First-principles data

When a Cl atom (in Cl2Hf; bonded to Hf) of the adsorbed product of the step O-H* + O-HfCl3* → (O)2HfCl2* + HCl (earlier: HfCl4 binds at O-H and loses Cl as HCl) on hydroxylated monoclinic HfO2(001), with 7.6 bridging OH per nm² (coverage 0.95 per nm²) is calculated with PBEsol ΔSCF on r²SCAN+rVV10 geometries (remark: its lab check passed, but had no case like this; the product may have lower forms), the EB(Cl 2p3/2) (adsorbate-free surface E_vac = 0, calibrated to one experimental line) is 203.71 eV.